Simulation summary

According to PBE+D3(BJ), Sn₂TeSSe₂ [P2/m] (2:2 superlattice) has a ρ of 5.875 g/cc, a ⟨dNN⟩ of 2.718 angstrom, a lattice constant a of 6.696 angstrom, a unit cell dimension b of 3.866 angstrom, a unit-cell edge length c of 12.12 angstrom and a lattice angle β of the conventional cell of 90.99 degrees.
According to PBEsol+D3(BJ), a 2D form of Tl₂O (bilayer, parallel stacking, Tl over O) has an electron affinity of 4.16 eV.
At the GGA-PBE level, LaCeBr6 [P-6] shows a largest single-site spin moment (m_max) of 0.994 μB.
At the PBE+D3(BJ) level, a sheet of GaS (two layers, parallel, S over S) shows an electron affinity of 3.79 eV.
According to PBE+D3(BJ), a 2D form of Bi₂Te₂Se (bilayer, parallel stacking, Te over Se) has an electron affinity of 4.57 eV.
At the PET-OMAD-S (machine-learned potential) level, NbYBe₂SiGe [P3̄m1] (2:2 superlattice) shows a bulk modulus B of 129 GPa.
At the PET-OMAD-S (machine-learned potential) level, BiLaCa [I4/mmm] (1:1 superlattice) shows a cell volume per atom of 32.8 Å³ per atom.
According to r2SCAN+D3(BJ), a 2D form of ordered AlSe₀.₅S₀.₅ has an electron affinity of 3.87 eV.
At the PBE+D3(BJ) level, a sheet of SnSe2 shows an E_form of -0.27 eV/atom.
According to GGA-PBEsol, WTaN [R3̄m] (2:2 superlattice) has an E_form of -0.67 eV/atom.
At the LDA level, GaInCu₂O₄ [P3̄m1] (1:1 superlattice) shows an E_form of -1.36 eV/atom.
At the GGA-PBE level, MnSO₄ [Cmcm] shows a calculated E_gap of 1.57 eV.
At the GGA-PBE level, Cr3Si-type Nb₃Sb shows a ρ of 8.979 g/cc, a ⟨dNN⟩ of 2.724 angstrom, a lattice constant a of 5.291 angstrom and a mean bond length at the Sb site for 12-fold coordination of 2.958 angstrom. As measured, Nb3Sb (Pm-3n) has a density of 9.126 g/cm³ (β-W) and a = 5.262 Å (A15).
At the LDA level, a 2D form of BiSbTe₃ (180°-twisted bilayer, Te-on-Te stacking) shows an ionization potential of 5.15 eV.
At the GGA-PBE level, HfTiO4 [Pmma] (2 + 2 superlattice) shows a cell volume per atom of 12.9 Å³ per atom.
At the EAM (force field) level, ZrAlFe4 [Pmma] (2 + 2 superlattice) shows a bulk modulus B of 173 GPa.
At the GGA-PBE level, GaAlSc₄N₆ [Pmmn] (2:2 superlattice) shows a cell volume per atom of 10.8 Å³ per atom.
According to PW91, Ni2PtSi [Pmm2] (remark: doubtful: the average over energy may be far from the value at the Fermi level itself, and can even change the other way) has an electronic density of states near the Fermi level (within about 0.4 eV) of 0.750 states/eV per atom.
According to GGA-PBEsol, NiCoSi₄ [R3̄m] has an E_form of -0.56 eV/atom.
According to GGA-PBE, Cu2TlInSe2S2 [P-4] (2 + 2 superlattice) has a ρ of 5.733 g/cc, a ⟨dNN⟩ of 2.425 angstrom, a lattice constant a of 5.766 angstrom, a unit-cell edge length c of 11.64 angstrom, a mean bond length at the Se site for 4-fold coordination of 2.571 angstrom and a mean bond length at the S site for 4-fold coordination of 2.458 angstrom.
According to GGA-PBE, CuAgAl2Se4 [Pc] (2 + 2 superlattice) has a ρ of 4.739 g/cc, a ⟨dNN⟩ of 2.450 angstrom, a lattice constant a of 6.964 angstrom, a unit cell dimension b of 8.236 angstrom, a unit-cell edge length c of 6.932 angstrom and a lattice angle β of the conventional cell of 107.4 degrees.
At the PBE+D3(BJ) level, a sheet of SnO2 shows a lattice constant a of 3.215 angstrom, a ⟨dNN⟩ of 2.117 angstrom and a thickness d from the bottommost to the topmost atom of 2.035 angstrom.
At the LDA level, a 2D form of MoSeTe (bilayer, parallel stacking, Te over Mo) (remark: doubtful) shows an electron affinity of 5.01 eV.
According to PBE+D3(BJ), a 2D form of MoSSe (2L, θ = 180°, S-over-hollow registry) has a bilayer E_bind per unit area of 0.487 J m-2.